Simulation summary

Crystal; Theory; Remark; Nearest-neighbour Ti_ads–Al_surf distance [angstrom]; Shortest bond from adsorbate Ti to surface Ti [angstrom]; Nearest-neighbour C_ads–Al_surf distance [angstrom]; Nearest-neighbour N_ads–Al_surf distance [angstrom]; Nearest-neighbour Cl_ads–Al_surf distance [angstrom]; Ti–C bond length in the adsorbate [angstrom]
Ti(CH3C(CH2)CH3)(N(CH3)2)2Cl adsorbed on Al-terminated γ-TiAl(110); rev-vdW-DF2; some starts fell apart, so it may be short-lived; 2.77; 2.78; 2.10; 1.95; 2.42; 2.22